Calculations on AuGaCl4 in C2/m, No. 12 with PBE+D3(BJ) yield a ρ of 4.825 g/cc, a mean nearest-neighbour (NN) spacing of 2.440 Å, an a of 11.66 Å, a unit cell dimension b of 3.555 Å, a length of lattice vector c of 6.958 Å and a ∠(a, c) of the conventional cell of 102.8 deg.